According to r2SCAN+rVV10, monoclinic BaBi2Sn4 [#12] has a σ_abs/V for a small spherical nanoparticle in water at λ = 400–700 nm of 10 μm²/μm³ and a σ_abs/V for a small spherical nanoparticle in water at λ = 700–1350 nm of 2.9 μm²/μm³.

At the r²SCAN level, orthorhombic Rh2RuZr5 [#55] shows a σ_abs/V for a small spherical nanoparticle in water at λ = 400–700 nm of 13 μm²/μm³ and a σ_abs/V for a small spherical nanoparticle in water at λ = 700–1350 nm of 3.7 μm²/μm³.

According to r²SCAN, hexagonal AlCuZr [#189] has a σ_abs/V for a small spherical nanoparticle in water at λ = 400–700 nm of 15 μm²/μm³ and a σ_abs/V for a small spherical nanoparticle in water at λ = 700–1350 nm of 4.4 μm²/μm³.

At the r²SCAN level, trigonal Al2Ge2MgSr [#164] shows a σ_abs/V for a small spherical nanoparticle in water at λ = 400–700 nm of 11 μm²/μm³ and a σ_abs/V for a small spherical nanoparticle in water at λ = 700–1350 nm of 5.1 μm²/μm³.

At the r²SCAN level, monoclinic Au2Ni2Zn3 [#12] shows a σ_abs/V for a small spherical nanoparticle in water at λ = 400–700 nm of 18 μm²/μm³ and a σ_abs/V for a small spherical nanoparticle in water at λ = 700–1350 nm of 5.2 μm²/μm³.

At the r²SCAN level, YMgIn [P63/mmc] shows a σ_abs/V for a small spherical nanoparticle in water at λ = 400–700 nm of 17 μm²/μm³ and a σ_abs/V for a small spherical nanoparticle in water at λ = 700–1350 nm of 6.6 μm²/μm³.

At the r²SCAN level, cubic GaPdRhZn [#216] shows a σ_abs/V for a small spherical nanoparticle in water at λ = 400–700 nm of 22 μm²/μm³ and a σ_abs/V for a small spherical nanoparticle in water at λ = 700–1350 nm of 8.0 μm²/μm³.

At the r2SCAN+rVV10 level, orthorhombic Bi4SbSr2 [#69] shows a σ_abs/V for a small spherical nanoparticle in water at λ = 400–700 nm of 25 μm²/μm³ and a σ_abs/V for a small spherical nanoparticle in water at λ = 700–1350 nm of 2.7 μm²/μm³.

At the r2SCAN+rVV10 level, monoclinic La4S2SbSe [#10] shows a σ_abs/V for a small spherical nanoparticle in water at λ = 400–700 nm of 16 μm²/μm³ and a σ_abs/V for a small spherical nanoparticle in water at λ = 700–1350 nm of 21 μm²/μm³.

At the r²SCAN level, tetragonal Co2GaMg [#123] shows a σ_abs/V for a small spherical nanoparticle in water at λ = 400–700 nm of 16 μm²/μm³ and a σ_abs/V for a small spherical nanoparticle in water at λ = 700–1350 nm of 5.0 μm²/μm³.

According to r²SCAN, rhombohedral CuIn4S8Sn [#160] has a σ_abs/V for a small spherical nanoparticle in water at λ = 400–700 nm of 4.7 μm²/μm³ and a σ_abs/V for a small spherical nanoparticle in water at λ = 700–1350 nm of 2.6 μm²/μm³.

According to r²SCAN, hexagonal GeMnRu [#189] has a σ_abs/V for a small spherical nanoparticle in water at λ = 400–700 nm of 9.3 μm²/μm³ and a σ_abs/V for a small spherical nanoparticle in water at λ = 700–1350 nm of 3.1 μm²/μm³.

At the r²SCAN level, monoclinic Ac2N4Sr3 [#12] shows a σ_abs/V for a small spherical nanoparticle in water at λ = 400–700 nm of 13 μm²/μm³ and a σ_abs/V for a small spherical nanoparticle in water at λ = 700–1350 nm of 5.9 μm²/μm³.

According to r²SCAN, rhombohedral AuLa3Rh8 [#166] has a σ_abs/V for a small spherical nanoparticle in water at λ = 400–700 nm of 13 μm²/μm³ and a σ_abs/V for a small spherical nanoparticle in water at λ = 700–1350 nm of 3.2 μm²/μm³.

At the r²SCAN level, hexagonal scandium monosulfide [#194] shows a σ_abs/V for a small spherical nanoparticle in water at λ = 400–700 nm of 36 μm²/μm³ and a σ_abs/V for a small spherical nanoparticle in water at λ = 700–1350 nm of 9.3 μm²/μm³.

According to r²SCAN, K2RhN2 [P-3m1] has a σ_abs/V for a small spherical nanoparticle in water at λ = 400–700 nm of 28 μm²/μm³ and a σ_abs/V for a small spherical nanoparticle in water at λ = 700–1350 nm of 0.24 μm²/μm³.